Calculated properties

Task: estimate the vdW-DF3-opt2 result for C7H9N (space group Fdd2) (pressurized to 1.5 GPa).
Answer: calculated band-gap energy 3.67 eV